SiHI2 on IrSi(011) (axes b < a < c), Si termination, precovered with 19.1 Ir per nm², 1.57 nm² cell | rev-vdW-DF2 (remark: the surface itself rearranges; an adsorbed state may be short-lived) | d_min(I–Ir), adsorbate I to surface Ir 2.66 Å | d_min(Si–Ir), adsorbate Si to surface Ir 2.25 Å | maximum I-Si bond length within the adsorbate 2.67 Å | Si-H bond length of the adsorbed species 1.50 Å
SiH(SiH3)2-H + H2O2 reaction (aqueous Si-H oxidation, cluster model of Si), 6 further explicit waters, etchant at 1 mol/L, multistep oxidation | LC-ωPBE-D3(BJ)/SMD//B3LYP-D4 (remark: this method missed its lab check) | ΔGRC relative to isolated reactants (T = 25 °C) 28.9 kJ mol⁻¹ | ΔG of TS1 for Si-O bond formation at 25 °C with respect to the separate reactants 109.8 kJ mol⁻¹ | ΔG(separated reactants → intermediate adduct) at 25 °C 98.4 kJ mol⁻¹ | TS2 free energy relative to the sum of the isolated reactants (H-O forms as Si-H and O-O break with H transfer, T = 25 °C) 168.7 kJ mol⁻¹ | relative free energy of the product complex (PC) at 25 °C, with the sum of the isolated reactants set to zero -378.7 kJ mol⁻¹
Sn_3 cluster adsorbed on Pt(111), lowest form found, unreacted with the surface | r2SCAN+rVV10 (remark: this method missed its lab check; the program warned about an electronic state) | per-atom dissociation energy of the supported cluster into isolated adatoms -0.19 eV | E_(N−1) + E1 − EN (adsorbed clusters and isolated adatom) -0.33 eV | Eb/n relative to isolated gas-phase atoms (positive = bound) 5.25 eV
argutite (germania), Pt dopant on a Ge site, charge +1, spin 1/2, about D2h symmetry, nucleus: Pt with 6 O at 1.91 to 1.95 Å, part of the defect and with the most spin | r2SCAN on HSE06 geometries (remark: transition-metal guests' couplings missed their lab check; much of the isotropic part may be the PAW potential's error; the orbital term is left out, and may be large; in a test radical the isotropic part was over 25% off the all-electron value) | isotropic hfcc for ¹⁹⁵Pt -378 MHz
bixbyite indium(III) oxide, defect pair of a Si dopant on an In site and a Ge dopant on an In site, charge +2, C1 symmetry, local vibrational mode: the 3rd highest of 5 found about its light atoms | HSE06 at r2SCAN's lattice (remark: its lab check passed, but had no case like this) | harmonic frequency 753 1/cm
corundum (aluminum oxide), Na dopant on an Al site, charge 0, spin 1, about C1 symmetry, nucleus: Na with 6 O at 2.04 to 2.24 Å, part of the defect, 2.1 Å from the atom with the most spin | DD-PBE0 on HSE06 geometries (remark: the isotropic part lacks core polarization) | isotropic part of the sodium-23 hyperfine tensor 10.2 MHz | anisotropic HFCC b for Na-23 (A_parallel = a + 2b) -3.57 MHz
amorphous oxide with a metal composition of In:Ga:Zn = 1:1:4, Zn atom (neighbours O at 1.93, 1.94 and 2.05 Å; H at 1.86 Å; nearest metal Zn at 2.91 Å; 1.86 Å from the defect) at an O vacancy holding one H (charge +1; as H on metal; the missing O was bonded to 2 In and 2 Zn; nearest metals In at 1.9 Å, Zn at 2.0 Å, Zn at 2.2 Å, In at 3.0 Å and Ga at 3.0 Å) | HSE06 ΔSCF on r2SCAN geometries (remark: not checked against measurements; a learned potential made the glass; without the cell's charged background, about 0.2 eV higher per unit of positive charge) | Zn 2p core-level binding energy shift relative to the Zn average in the defect-free film 0.84 eV
H-terminated Si(100)-(2×1) (one H per dimer atom), band of the symmetric stretch of H bonded to two B (the lower in wavenumber of 2 such; one mode per cell) at the reacting site after the step Si-H* + B2H6 → Si-B2H5* + H2, 1.2 nm² cell | r2SCAN+rVV10 (remark: the product may have lower forms) | harmonic vibrational frequency 1996 1/cm | harmonic frequency ω of the deuterated analog (D for H) 1485 1/cm
amorphous In-Ga-Zn oxide (In:Ga:Zn = 2:1:3), O atom (bonded to 1 In and 3 Zn; 3.89 Å from the defect) at an O vacancy (charge 0; the missing O was bonded to 1 In, 1 Ga and 1 Zn; nearest metals Ga at 1.7 Å, Zn at 1.7 Å, In at 2.2 Å, In at 3.0 Å and Zn at 3.3 Å) | DFT-r2SCAN (remark: such values missed their lab check; a learned potential made the glass) | nuclear quadrupole coupling constant C_Q of ¹⁷O -2.77 MHz | EFG asymmetry parameter η 0.82
bare Ir(111), ordered monolayer of the phosphonic acid C6H7O3P (R-PO(OH)2 → RPO3H* + ½ H2, R = phenyl), 4.49 molecules per nm², 2 per cell | rev-vdW-DF2 | average number of bonds formed with the substrate 2 per molecule | average distance from the adsorbate's O to the surface Ir atoms it is bonded to 2.17 Å
bare Ge(100) in the p(2×2) buckled-dimer reconstruction, C atom (bonded to 3 H and Pt; one of 3 alike) of intact adsorbed Pt(MeCp)Me3, coverage 0.78 per nm² | r2SCAN+rVV10 (remark: partly dissociated, with a bond stretched by over 18%; at best metastable, as a reacted form is lower) | carbon–hydrogen bond length 1.09 Å | carbon–platinum bond length 2.09 Å | height above the topmost non-hydrogen atom of the adsorbate-free surface 3.2 Å
added Rh atom in a-SiCN:H (H content 21 at.%), mean over cells' lowest sites | r2SCAN+rVV10 on r2SCAN geometries (remark: not checked against measurements; the glass is a bond-switching model; the guest binds to a flaw of the glass in some cells) | E(+3/+1) - E_VBM 0.10 eV | E(+1/-1) - E_VBM 0.91 eV
4H-SiC (P63mc) with Pb on 6.25% of the Si sites (3.0×10²¹ cm⁻³), periodic array of neutral dopants, site beside 4 C (hexagonal), at the undoped r2SCAN lattice, site symmetry 3m, no spin-orbit coupling | LAK on r2SCAN geometries (remark: not checked against measurements; another form is close in energy, and other methods may prefer it) | energy shift on doping of the lowest component of the split conduction band minimum -0.154 eV | unfolding weight of the lowest-energy CBM sublevel 22 % | shift with doping of the next-to-lowest level of the split conduction band minimum (CBM) 0.082 eV | unfolding weight of the second CBM sublevel in order of increasing energy 32 % | energy shift upon doping of the third-lowest level of the split conduction band minimum 0.382 eV | spectral weight of level 3 (third-lowest in energy) of the split conduction band edge 28 %
ZrSSe(S-Zr-Se)/PtSe2 on sliding AbC AbC → AbC BcA, ZrSSe on top and its atoms listed from the bottom, sites lettered from the bottom, anions in capitals, strained to a common lattice | r2SCAN+rVV10 (remark: not checked against measurements) | in-plane lattice parameter a 3.709 Å | ε_biax(PtSe2 layer) 0.59 % | equibiaxial strain of the ZrSSe layer, stacked S-Zr-Se from the bottom -0.65 % | magnitude of the electrostatic potential drop across a lone ZrSSe layer on this lattice 0.059 V | change in electrostatic potential difference across the slab (vacuum above minus vacuum below) -92.5 mV | switchable 2D polarisation (half the magnitude of the change in vertical dipole per unit area) 0.409 pC/m
alpha-cristobalite SiO2 (101) surface carrying 4.9 × 10¹⁴ single silanols/cm², band of the O-H stretch of hydrogen-bonded OH bonded to Si (one mode per cell) at the reacting site after the step O-HfCl3* + MeOH → O-HfCl2(OMe)* + HCl (earlier: HfCl4 binds at O-H and loses Cl as HCl), 1.6 nm² cell | DFT-PBEsol (remark: the product may have lower forms) | average length of the stretching bonds 1.000 Å
organosilicate glass (SiCOH) with CH3/Si = 1 (Si22C22O33H66 model), reaction Si-CH3 + CH3OH → Si-OCH3 + CH4 of one molecule with one Si-CH3 bond, at one 1.85 Å bond picked for a low product, with the attacked Si bonded to 3 O and 1 C, and the leaving C to 3 H and 1 Si at angles of 111°, 111° and 112° to the bond, before the molecule comes | r2SCAN+rVV10 (remark: the glass is a bond-switching model) | Bader effective charge of the Si being attacked 3.16 e | Bader charge q(C) of the leaving atom -0.77 e
deposition of solid W from WBr5 vapor and 5/3 equiv of gaseous Al(CH3)3 with 5/3 AlBr3 and 5/2 C2H6 as gaseous byproducts | r2SCAN+rVV10//rev-vdW-DF2 (remark: this method missed its lab check, putting depositions too far uphill) | electronic energy of reaction -5.84 eV | thermodynamic driving force as ΔG of reaction at 200 °C, each gas at 1 bar -6.08 eV | thermodynamic driving force as ΔG of reaction at 300 °C, each gas at 1 bar -6.16 eV | thermodynamic driving force as ΔG of reaction at 400 °C, each gas at 1 bar -6.23 eV
reaction Ru(Me-amd)2(CO)2* → Ru(CH3NC(CH3)NCH2)(Me-amd)(CO)2* + H* on Ru(10-15) precovered with 11.8 H per nm², 1.69 nm² cell, Me-amd: N,N'-dimethylacetamidinate | harmonic transition-state theory on rev-vdW-DF2 (remark: this method missed its lab check on clean surfaces' barriers; any barrier to entering the layer is left out; may be too fast, as any rise to the separated fragments isn't counted) | log10 of the unblocked reaction probability per gas-surface encounter at 300 °C (no blocking by the layer) 0.0
OH on S's site in free-standing monolayer SnS (puckered) | r2SCAN+rVV10 (remark: such values missed their lab check) | E(+1/-1) - E_VBM 1.19 eV | E_CBM - E(+1/-1) 0.68 eV | defect level ε(+1/-1) with respect to the vacuum level -3.76 eV
amorphous Ga-Zn oxide (Ga:Zn = 5:1), Ga atom (bonded to 5 O; to 6 O without the defect; 2.15 Å from the defect) at an O vacancy (charge +2; the missing O was bonded to 3 Ga; nearest metals Ga at 2.2 Å, Ga at 2.4 Å, Ga at 2.5 Å, Ga at 2.5 Å and Ga at 2.8 Å) | HSE06 on r2SCAN geometries (remark: such values missed their lab check; a learned potential made the glass; includes a lasting rearrangement of the glass) | ⁷¹Ga quadrupolar coupling constant C_Q -12.7 MHz
a-GaZnO (Ga:Zn = 1:1), O atom (bonded to 1 Ga and 2 Zn; 2.54 Å from the defect) at interstitial H (charge -1; as H on metal; nearest metals Zn at 1.6 Å, Zn at 2.2 Å, Zn at 2.4 Å, Zn at 2.8 Å and Ga at 2.8 Å) | DFT-r2SCAN (remark: not checked against measurements; a learned potential made the glass; usually not the lowest form at this charge; includes a lasting rearrangement of the glass; without the cell's charged background, about 0.2 eV higher per unit of positive charge; with the core hole its sign may differ) | initial-state chemical shift of the O 1s binding energy from its mean in the defect-free film -0.46 eV | initial-state ΔBE(O 1s) vs. the same atom without the defect -0.13 eV
bare (110) facet of InP, band of the rock of CH3 bonded to N (the higher in wavenumber of 2 such; one mode per cell) at the reacting site after the step SiMe3(NMe2) → SiMe3* + NMe2*, 1.5 nm² cell | rev-vdW-DF2 (remark: the product may have lower forms) | harmonic vibrational frequency 1207 1/cm
a-InGaO (In:Ga = 1:1), In atom (with a share of the trapped electrons; neighbours O at 2.09, 2.22, 2.30 and 2.34 Å; nearest metal In at 2.80 Å; 4.23 Å from the defect) at interstitial H (charge -1; as a hydroxyl; nearest metals In at 2.5 Å, In at 2.5 Å, In at 2.6 Å, In at 2.8 Å and Ga at 3.0 Å) | r2SCAN ΔSCF (remark: not checked against measurements; a learned potential made the glass; metals trap two of the electrons, and in HSE06 such forms are almost never as stable as charge +1; includes a lasting rearrangement of the glass; without the cell's charged background, about 0.2 eV higher per unit of positive charge) | In 3d core-level binding energy shift relative to the In average in the defect-free film 0.03 eV
Sn-alloyed polar Pca2₁ HfO2 with Sn on 6.25% of cation sites, clamped to the polar phase's (111) plane at 0% biaxial strain, in its own lowest orientation, one quasi-random Hf30Sn2O64 cell | DFT-PBEsol (remark: not checked against measurements) | pseudocubic short-axis length 5.014 Å | intermediate edge length of the pseudocubic cell 5.043 Å | longest pseudocubic lattice parameter 5.236 Å
clean (110)-oriented InP surface, neutral Si atom on In's site, 1.47 nm² cell | r2SCAN+rVV10 | Bader charge of the Si atom in the top atomic layer 1.45 e | Bader atomic charge of Si in layer 2 1.97 e | q(Si) from Bader partitioning, layer 3 1.92 e | Bader charge of the Si atom in the fourth atomic layer 1.95 e | Si Bader charge, sixth atomic layer 1.66 e
RuF5(ads) → RuF4(ads) + F(ads) on RuAl(110) with mixed Al/Ru termination | optB88-vdW//rev-vdW-DF2 (remark: the same calculation in rev-vdW-DF2 missed its lab check; it probably has a faster way to split; further bonds break past the saddle) | activation barrier relative to the adsorbed reactant 0.08 eV | apparent activation energy relative to the gas-phase reactant -5.58 eV
β-silicon nitride (No. 176), defect pair of an O dopant on a N site and a Hf dopant on a Si site, charge +1, on the N site with 3 Si at 1.73 Å, atom: N with 2 Si at 1.70 to 1.71 Å and 1 Hf at 1.97 Å, 2.0 Å from the defect | DFT-r2SCAN | ground-state Bader charge of N -2.09 e | change in N Bader charge relative to the perfect crystal 0.22 e
a-InGaO (In:Ga = 1:2), O atom (bonded to 3 Ga at 1.85 to 1.94 Å), defect-free, quenched sample 6 | LAK on r2SCAN geometries (remark: such values missed their lab check; a learned potential made the glass) | nuclear quadrupole coupling constant C_Q of ¹⁷O 4.06 MHz
a single Nb adatom on Os(0001) | transition-state theory on RPBE with r2SCAN+rVV10's prefactor (remark: the same calculation in r2SCAN+rVV10 missed its lab check on barriers) | hopping rate per path in the easiest direction at 25 °C 10000 s⁻¹ | hopping rate per path in the easiest direction at 100 °C 510000 s⁻¹ | hopping rate per path in the easiest direction at 250 °C 4.4e+07 s⁻¹ | hopping rate per path in the easiest direction at 400 °C 5.2e+08 s⁻¹
V_Ge near the interface of SiO2 on strain-relaxed Si0.25Ge0.75(001), 6.1 Å into the Si0.25Ge0.75 from interface 2, at a site bonded to 3 Ge + 1 Si | DFT-HSE06 (remark: one site in one model; this method missed its lab check) | one third of the trace of the 73Ge hyperfine tensor A, atom with the most spin, charge state -2 -102.2 MHz
initially bare TiN(100), then modified (added O: 22.4 per nm²), recoil ejection of Ti from the surface, kick along the outward normal to the Ti atom, which has 5 Ti-O bonds to the surface and lies 2.15 Å below the highest atom, 0.71 nm² cell at 0 K | RPBE on r2SCAN geometries (remark: not checked against measurements; the free atom's calculated spin isn't the real one's) | energy required to fully detach neutral Ti without re-optimisation of any atomic positions 13.07 eV
Si-Ge bond breaking by OH⁻(aq) in SiGe modeled as a Si(OH)F2-GeH3 cluster, 3 further explicit waters, etchant at 1 mol/L, associative path | r2SCAN-D4/SMD//B3LYP-D4 (remark: this method missed its lab check; ωB97M-V's barriers for Ge and SiGe are far above those from measured etch rates) | free energy of activation ΔG_act (25 °C, max. rise from reactants or any prior minimum) 43.3 kJ mol⁻¹ | base-10 logarithm of the per-bond Eyring rate in s⁻¹ at 25 °C and an etchant concentration of 1 mol L⁻¹ 5.2